Relaxed structures from a DFT study of interstitial H near the interface of pseudomorphic Ge on Si(001)

They can include metastable forms and reference structures, such as a clean host or a free molecule. Learned potentials proposed many of the starting structures, and made any amorphous part.

A periodic cell (Ge240HSi240, net moment 1 μB), relaxed in HSE06:
481
Lattice="12.174 12.174 0 -12.174 12.174 0 0 0 33.8162" pbc="T T T"
Ge -0.61 1.829 0.703
Ge 3.043 3.046 0.702
Ge -1.827 5.482 0.703
Ge 1.825 6.699 0.703
Ge -6.698 7.917 0.704
Ge 5.477 7.916 0.704
Ge -3.045 9.134 0.703
Ge 9.129 9.133 0.704
Ge 0.608 10.352 0.704
Ge -7.915 11.568 0.703
Ge 4.261 11.57 0.705
Ge -4.262 12.786 0.703
Ge 7.912 12.786 0.703
Ge -0.61 14.003 0.703
Ge 3.042 15.221 0.704
Ge -5.48 16.438 0.703
Ge 6.694 16.438 0.703
Ge -1.83 17.656 0.705
Ge 1.823 18.873 0.704
Ge 0.607 22.525 0.703
Ge -0.002 0.003 2.168
Ge -1.219 3.655 2.167
Ge 2.434 4.872 2.167
Ge -6.089 6.09 2.168
Ge 6.086 6.089 2.168
Ge -2.436 7.307 2.167
Ge 1.216 8.525 2.168
Ge -7.306 9.742 2.168
Ge 4.869 9.742 2.168
Ge -3.653 10.96 2.168
Ge 8.52 10.959 2.168
Ge -0.001 12.177 2.168
Ge -8.523 13.394 2.167
Ge 3.652 13.395 2.169
Ge -4.871 14.611 2.167
Ge 7.303 14.612 2.168
Ge -1.219 15.829 2.168
Ge 2.433 17.047 2.168
Ge -2.438 19.482 2.169
Ge 1.215 20.698 2.168
Ge -3.044 3.045 3.627
Ge 0.608 4.262 3.626
Ge 4.26 5.479 3.627
Ge -4.261 6.697 3.627
Ge -0.609 7.914 3.627
Ge -9.132 9.131 3.627
Ge 3.043 9.131 3.628
Ge -5.479 10.349 3.627
Ge 6.695 10.349 3.628
Ge -1.827 11.566 3.627
Ge 10.347 11.566 3.628
Ge -10.349 12.784 3.627
Ge 1.826 12.784 3.628
Ge -6.696 14.001 3.627
Ge 5.478 14.002 3.628
Ge -3.044 15.218 3.627
Ge 0.608 16.436 3.628
Ge 4.26 17.653 3.628
Ge -4.263 18.871 3.629
Ge -0.61 20.088 3.628
Ge 1.217 2.436 5.088
Ge -3.652 4.87 5.088
Ge 0 6.087 5.087
Ge 3.651 7.305 5.089
Ge -4.87 8.522 5.088
Ge 7.303 8.523 5.09
Ge -1.218 9.74 5.089
Ge -9.741 10.956 5.088
Ge 2.434 10.957 5.089
Ge -6.088 12.174 5.088
Ge 6.086 12.175 5.089
Ge -2.436 13.391 5.088
Ge 9.738 13.392 5.089
Ge 1.217 14.609 5.089
Ge -7.305 15.826 5.088
Ge 4.87 15.827 5.089
Ge -3.653 17.044 5.089
Ge -0.001 18.261 5.089
Ge 3.652 19.479 5.088
Ge -1.218 21.914 5.089
Ge 3.043 3.043 6.55
Ge -1.824 5.477 6.549
Ge -6.695 7.911 6.55
Ge -7.914 11.563 6.548
Ge -4.261 12.781 6.55
Ge -0.609 13.998 6.55
Ge 3.044 15.216 6.549
Ge -5.479 16.434 6.55
Ge 6.696 16.434 6.55
Ge -0.609 1.825 6.55
Ge 1.825 6.695 6.55
Ge 5.477 7.912 6.551
Ge -3.043 9.129 6.551
Ge 9.13 9.13 6.551
Ge 0.608 10.347 6.551
Ge 4.261 11.564 6.551
Ge 7.913 12.782 6.551
Ge -1.826 17.651 6.55
Ge 1.826 18.868 6.55
Ge 0.609 22.521 6.55
Ge 0 -0.002 8.012
Ge -1.217 3.651 8.012
Ge 2.434 4.869 8.011
Ge -6.085 6.085 8.011
Ge 6.086 6.085 8.011
Ge -2.432 7.302 8.009
Ge 1.217 8.52 8.012
Ge -7.304 9.737 8.011
Ge 4.869 9.738 8.013
Ge -3.652 10.955 8.012
Ge 8.521 10.955 8.012
Ge 0 12.172 8.012
Ge -8.524 13.388 8.009
Ge 3.652 13.39 8.012
Ge -4.87 14.606 8.01
Ge 7.305 14.607 8.012
Ge -1.217 15.823 8.011
Ge 2.436 17.041 8.01
Ge -2.435 19.476 8.011
Ge 1.218 20.694 8.011
Ge -3.043 3.04 9.473
Ge 0.609 4.258 9.474
Ge 4.26 5.476 9.473
Ge -4.256 6.69 9.47
Ge -0.608 7.91 9.474
Ge -9.129 9.127 9.473
Ge 3.043 9.127 9.474
Ge -5.477 10.344 9.473
Ge 6.696 10.345 9.474
Ge -1.826 11.562 9.474
Ge 10.348 11.562 9.473
Ge -10.348 12.78 9.473
Ge 1.826 12.78 9.474
Ge -6.697 13.993 9.469
Ge 5.479 13.997 9.473
Ge -3.043 15.213 9.472
Ge 0.61 16.43 9.471
Ge 4.263 17.648 9.472
Ge -4.261 18.866 9.473
Ge -0.608 20.083 9.472
Ge 1.217 2.432 10.935
Ge -3.651 4.865 10.935
Ge 0 6.084 10.936
Ge 3.651 7.301 10.936
Ge -4.862 8.516 10.929
Ge 7.304 8.517 10.934
Ge -1.216 9.736 10.937
Ge -9.738 10.953 10.934
Ge 2.435 10.953 10.935
Ge -6.087 12.171 10.934
Ge 6.087 12.171 10.935
Ge -2.434 13.388 10.936
Ge 9.74 13.387 10.934
Ge 1.219 14.605 10.935
Ge -7.308 15.817 10.928
Ge 4.871 15.823 10.935
Ge -3.653 17.038 10.932
Ge 0.002 18.255 10.931
Ge 3.655 19.473 10.932
Ge -1.217 21.909 10.934
Ge -0.609 1.821 12.397
Ge -1.825 5.474 12.398
Ge 1.826 6.692 12.399
Ge -6.685 7.902 12.387
Ge 5.478 7.908 12.397
Ge -3.042 9.125 12.398
Ge 0.61 10.344 12.399
Ge -7.912 11.561 12.396
Ge 4.261 11.561 12.397
Ge -4.26 12.777 12.396
Ge 7.915 12.777 12.397
Ge -0.607 13.995 12.397
Ge -9.131 15.214 12.396
Ge 3.046 15.212 12.397
Ge -5.482 16.42 12.387
Ge 6.698 16.429 12.397
Ge -1.824 17.644 12.392
Ge 1.829 18.861 12.392
Ge -3.043 21.298 12.395
Ge 0.611 22.516 12.395
Ge -7.288 9.729 13.843
Ge -6.096 18.242 13.844
Ge -1.217 3.647 13.859
Ge 2.434 4.864 13.861
Ge -6.083 6.081 13.858
Ge -2.434 7.299 13.86
Ge 1.218 8.518 13.861
Ge 4.87 9.735 13.859
Ge 8.522 10.949 13.856
Ge -3.65 10.952 13.859
Ge 0.003 12.17 13.86
Ge -8.522 13.388 13.858
Ge 3.654 13.386 13.86
Ge -4.87 14.602 13.857
Ge 7.306 14.603 13.858
Ge -1.216 15.821 13.858
Ge 2.437 17.038 13.858
Ge -2.434 19.468 13.851
Ge 1.221 20.687 13.851
Ge 0.002 24.342 13.856
Ge 0.607 4.255 15.321
Ge 4.26 5.473 15.32
Ge -4.259 6.691 15.321
Ge -0.608 7.908 15.321
Ge -9.111 9.111 15.294
Ge 3.045 9.127 15.321
Ge -5.476 10.344 15.319
Ge 6.698 10.339 15.318
Ge -1.824 11.56 15.318
Ge 10.35 11.555 15.313
Ge -10.346 12.775 15.317
Ge 1.829 12.778 15.321
Ge -6.696 13.995 15.319
Ge 5.482 13.993 15.32
Ge -3.042 15.208 15.316
Ge 9.13 15.214 15.32
Ge 0.61 16.429 15.319
Ge 4.265 17.643 15.317
Ge -4.267 18.84 15.294
Ge -0.606 20.076 15.309
Ge 1.216 2.428 16.786
Ge -3.651 4.865 16.789
Ge -0.001 6.082 16.788
Ge 3.651 7.3 16.786
Ge -4.868 8.518 16.785
Ge 7.294 8.485 16.752
Ge -1.216 9.736 16.786
Ge -9.712 10.934 16.751
Ge 2.437 10.953 16.787
Ge -6.085 12.171 16.785
Ge 6.091 12.167 16.786
Ge -2.433 13.385 16.784
Ge 9.741 13.383 16.778
Ge 1.219 14.604 16.785
Ge -7.306 15.82 16.785
Ge 4.874 15.819 16.786
Ge -3.653 17.032 16.78
Ge 0.001 18.255 16.783
Ge 3.657 19.47 16.779
Ge -1.214 21.9 16.773
Si -3.053 21.257 18.148
Si 0.642 22.49 18.148
Si -0.615 1.822 18.189
Si 3.04 3.04 18.192
Si -1.827 5.476 18.195
Si 1.825 6.693 18.192
Si -6.695 7.911 18.188
Si 5.48 7.907 18.187
Si -3.043 9.13 18.191
Si 0.61 10.344 18.191
Si -7.914 11.561 18.186
Si 4.265 11.561 18.192
Si -4.26 12.781 18.19
Si 7.92 12.781 18.189
Si -0.607 13.992 18.189
Si 3.047 15.211 18.19
Si -5.479 16.431 18.189
Si 6.697 16.432 18.195
Si -1.826 17.639 18.185
Si 1.832 18.859 18.185
Si -1.214 3.65 19.549
Si 2.434 4.868 19.544
Si -6.087 6.089 19.546
Si -2.436 7.308 19.547
Si 1.218 8.52 19.545
Si -7.304 9.738 19.541
Si 4.873 9.735 19.543
Si 8.485 10.895 19.475
Si -3.652 10.957 19.544
Si -12.11 12.147 19.475
Si 0.001 12.169 19.544
Si -8.525 13.388 19.543
Si 3.654 13.386 19.545
Si -4.871 14.607 19.543
Si 7.302 14.603 19.549
Si -1.216 15.816 19.541
Si 2.439 17.035 19.542
Si -6.088 18.257 19.541
Si -2.434 19.462 19.537
Si 1.225 20.683 19.538
Si 10.463 11.216 20.641
Si -3.075 3.135 20.898
Si 0.607 4.268 20.906
Si 4.26 5.48 20.902
Si -4.275 6.738 20.906
Si -0.61 7.917 20.904
Si 3.046 9.127 20.902
Si 6.698 10.343 20.907
Si -5.485 10.365 20.901
Si -1.827 11.566 20.903
Si -10.349 12.779 20.906
Si 1.83 12.771 20.903
Si -6.701 14.006 20.901
Si 5.475 14.004 20.907
Si -3.044 15.215 20.901
Si 0.618 16.405 20.898
Si 4.26 17.653 20.903
Si -4.26 18.862 20.898
Si -0.59 20.029 20.892
Si 3.045 21.3 20.898
H 10.042 12.479 21.577
Si 1.213 2.44 22.257
Si -3.672 4.928 22.272
Si -0.002 6.095 22.265
Si 3.652 7.304 22.261
Si 7.304 8.515 22.257
Si -4.88 8.552 22.265
Si -1.218 9.742 22.262
Si -9.737 10.953 22.257
Si 2.438 10.951 22.262
Si -6.092 12.186 22.261
Si 6.087 12.178 22.257
Si -2.436 13.392 22.26
Si 1.222 14.592 22.261
Si -7.308 15.83 22.261
Si 4.867 15.831 22.265
Si -3.653 17.041 22.259
Si 0.013 18.219 22.258
Si 3.652 19.478 22.261
Si -1.188 21.823 22.265
Si 9.624 13.737 22.518
Si 3.039 3.049 23.619
Si -1.828 5.495 23.625
Si 1.825 6.701 23.62
Si -6.701 7.922 23.62
Si 5.478 7.915 23.618
Si -3.046 9.141 23.621
Si 9.125 9.132 23.613
Si 0.609 10.35 23.619
Si -7.916 11.571 23.618
Si 4.262 11.569 23.619
Si -4.263 12.788 23.618
Si -0.61 14 23.618
Si 3.041 15.219 23.62
Si -5.481 16.437 23.617
Si 6.687 16.448 23.625
Si -1.826 17.649 23.616
Si 1.825 18.868 23.616
Si 0.611 22.527 23.613
Si -0.575 1.887 23.686
Si 7.849 12.809 23.686
Si -1.21 3.698 25.018
Si 2.433 4.877 24.979
Si -6.095 6.098 24.981
Si 6.087 6.09 24.975
Si -2.436 7.318 24.981
Si 1.217 8.527 24.978
Si -7.309 9.746 24.977
Si 4.871 9.743 24.975
Si -3.655 10.965 24.978
Si 8.526 10.96 24.977
Si -0.002 12.176 24.977
Si 12.167 12.175 24.977
Si -8.527 13.396 24.974
Si 3.65 13.396 24.98
Si -4.872 14.613 24.976
Si 7.271 14.64 25.017
Si -1.22 15.827 24.976
Si 2.433 17.046 24.978
Si -2.435 19.481 24.971
Si 1.215 20.699 24.972
Si -3.048 3.056 26.344
Si 4.261 5.484 26.333
Si -4.264 6.703 26.335
Si -0.609 7.925 26.338
Si -9.136 9.137 26.333
Si 3.044 9.137 26.333
Si -5.482 10.353 26.333
Si 6.695 10.355 26.333
Si -1.829 11.572 26.335
Si 10.345 11.573 26.339
Si -10.353 12.79 26.333
Si 1.823 12.787 26.334
Si -6.699 14.004 26.332
Si -3.046 15.221 26.333
Si 0.605 16.439 26.333
Si 4.254 17.661 26.339
Si -4.261 18.875 26.331
Si -0.611 20.093 26.33
Si 0.618 4.295 26.364
Si 5.451 14.02 26.364
Si 1.214 2.444 27.693
Si -3.656 4.88 27.7
Si 0.004 6.113 27.712
Si 3.652 7.311 27.691
Si -4.873 8.528 27.692
Si 7.304 8.528 27.689
Si -1.219 9.748 27.694
Si -9.744 10.964 27.69
Si 2.434 10.962 27.691
Si -6.09 12.179 27.69
Si 6.084 12.182 27.693
Si -2.438 13.397 27.692
Si 9.736 13.401 27.695
Si 1.214 14.614 27.692
Si -7.307 15.831 27.689
Si 4.851 15.844 27.713
Si -3.654 17.049 27.689
Si -0.003 18.266 27.689
Si 3.646 19.487 27.693
Si -1.219 21.918 27.69
Si -0.611 1.833 29.05
Si 3.042 3.049 29.048
Si -6.699 7.919 29.048
Si 5.478 7.919 29.047
Si -3.046 9.136 29.049
Si 9.129 9.136 29.047
Si 0.608 10.355 29.05
Si -7.916 11.571 29.047
Si 4.259 11.57 29.049
Si -4.264 12.787 29.047
Si 7.91 12.789 29.05
Si -0.612 14.006 29.049
Si -5.48 16.439 29.046
Si -1.828 17.658 29.047
Si 1.82 18.876 29.049
Si 0.605 22.528 29.048
Si -1.828 5.489 29.054
Si 1.831 6.713 29.06
Si 3.029 15.228 29.061
Si 6.69 16.444 29.055
Si -0.003 0.006 30.405
Si -1.22 3.659 30.407
Si 2.434 4.876 30.405
Si -6.092 6.095 30.409
Si 6.086 6.092 30.403
Si -2.438 7.313 30.409
Si 1.219 8.535 30.413
Si -7.308 9.745 30.405
Si 4.868 9.744 30.405
Si -3.655 10.962 30.405
Si 8.52 10.962 30.405
Si -0.001 12.181 30.405
Si -8.524 13.396 30.405
Si 3.649 13.397 30.407
Si -4.872 14.613 30.404
Si 7.301 14.615 30.407
Si -1.22 15.832 30.405
Si 2.425 17.053 30.413
Si -2.437 19.483 30.404
Si 1.213 20.702 30.405
Si -3.046 3.049 31.764
Si 0.608 4.266 31.763
Si 4.26 5.483 31.763
Si -4.264 6.702 31.766
Si -0.609 7.92 31.765
Si -9.133 9.135 31.763
Si 3.045 9.139 31.768
Si -5.481 10.353 31.762
Si 6.694 10.352 31.763
Si -1.828 11.57 31.762
Si 10.346 11.57 31.763
Si -10.35 12.787 31.762
Si 1.824 12.788 31.765
Si -6.697 14.004 31.762
Si 5.476 14.005 31.764
Si -3.046 15.222 31.762
Si 0.601 16.442 31.768
Si 4.256 17.658 31.765
Si -4.263 18.874 31.762
Si -0.612 20.092 31.763
Si 1.216 2.439 33.114
Si -3.655 4.875 33.115
Si -0.001 6.092 33.115
Si 3.651 7.309 33.115
Si -4.873 8.528 33.117
Si 7.303 8.525 33.114
Si -1.219 9.745 33.116
Si -9.741 10.961 33.115
Si 2.435 10.964 33.119
Si -6.089 12.178 33.115
Si 6.085 12.178 33.115
Si -2.436 13.396 33.114
Si 9.737 13.396 33.115
Si 1.215 14.614 33.116
Si -7.305 15.83 33.114
Si 4.867 15.831 33.116
Si -3.654 17.048 33.114
Si -0.006 18.267 33.118
Si 3.649 19.484 33.117
Si -1.22 21.918 33.115
